Li3TaSSe3 (R3m) was studied in PET-OMAD-S+D3(BJ) (machine-learned potential) (remark: doubtful: it relaxed to a cell whose proportions differ from the given one's by over 8%), where its elastic constant C44 equals 11.45 GPa, its Poisson's ratio (Hill average) equals 0.325, its longitudinal speed of sound in a polycrystal equals 2.176 km/s, its transverse speed of sound in a polycrystal equals 1.108 km/s and its elastic Debye temperature equals 125.2 K. Within PBEsol+D3, Ba2La4SO7 (R3m) (remark: doubtful: it includes the strain energy of another functional's geometry) is found to have an energy of mixing from BaLa2O4 and BaLa2S4 in the Fd-3m structure of 20.46 meV/atom. Within r²SCAN, Mg3CdO4 (Cmmm) (remark: doubtful) is found to have a hole mass (harmonic mean over directions) of 1.371 m_e. Within LDA, Ti3NbCN3 (Pmm2) (remark: doubtful: it includes the strain energy of another functional's geometry) is found to have a formation energy of -1.92 eV per atom. BaSrCu2Zn2 (P-3m1) was studied in GGA-PBEsol, where its shear modulus (Hill average) equals 13.18 GPa, its Young's modulus (Hill average) equals 35.80 GPa, its elastic constant C11 equals 68.61 GPa, its elastic constant C12 equals 42.36 GPa, its elastic constant C13 equals 31.38 GPa and its elastic constant C33 equals 45.83 GPa. Within GGA-PBEsol, SrTaP2O8 (C2/m) ((001)-plane biaxial strain: +2%) is found to have a volume of 13.7 Å³ per atom. Within WC, RhPtAl2 (Cmmm) (on the lattice of RhNiAl2) is found to have a density of states within about 0.2 eV of the Fermi level of 0.492 states/eV per atom and a mean Fermi velocity of 5.456 10⁵ m/s. Within HISS, Cu2ZnBr4 (P-42m) (at 3 GPa) is found to have a calculated smallest direct gap of 3.516 eV. Within HSE, Na2HgBi (Cmcm) (on the lattice of Na2AuBi) (remark: doubtful) is found to have a density of states within about 0.2 eV of the Fermi level of 0.347 states/eV per atom. Ga2AlBP4 (Amm2) was studied in HSE, where its lowest optical phonon at the zone centre (negative if imaginary) equals 90.08 cm⁻¹. Ca4As2BrI (R-3m) was studied in GGA-PBEsol (remark: without LO-TO splitting), where its highest zone-center phonon frequency equals 234 cm⁻¹. Within r²SCAN, La4Ga2Si3Ge3 (C2) is found to have a lowest optical phonon at the zone centre (negative if imaginary) of 33.57 cm⁻¹. Within vdW-DF2, Zr2Co2BiSb (P-4m2) ((1,1) superlattice) is found to have a formation energy of -0.45 eV per atom. Fr2CuAgS3O (Cm) was studied in HSE, where its formation energy equals -0.52 eV per atom. Within rVV10, ScAlN2 (C2/m) (remark: doubtful: it includes the strain energy of another functional's geometry) is found to have a formation energy of -1.53 eV per atom. Within HSE, NbRh4Al5 (P4/mmm) (fixed NbNi4Al5 cell) is found to have a density of states within about 0.2 eV of the Fermi level of 0.216 states/eV per atom. Within r²SCAN, InGaScAsS3 (Cm) (remark: doubtful) is found to have a static dielectric constant of 10.4. MgHgZn2Te4 (P3m1) ((0001)-plane biaxial strain: -3%) was studied in PBE0, where its calculated band gap equals 1.92 eV. Within HSE06+D3(BJ), Y3Si2 (R-3m) is found to have a lowest optical phonon at the zone centre (negative if imaginary) of 82.54 cm⁻¹. Within HSE, Sr2CuZn (R3m) is found to have a volume of 34.0 Å³ per atom. Ti3Pt3Ge2C (I-4m2) was studied in HSE, where its calculated smallest direct gap equals 1.324 eV. MgZr2Cu (P4mm) was studied in PET-MAD-S 1.6 (machine-learned potential), where its volume equals 19.8 Å³ per atom. Zr2VMo (R-3m) was studied in rev-vdW-DF2 (remark: doubtful: it includes the strain energy of another functional's geometry), where its formation energy equals 0.10 eV per atom. LaYO2H2 (P-4m2) ((1,1) superlattice) was studied in HSE, where its volume equals 13.6 Å³ per atom.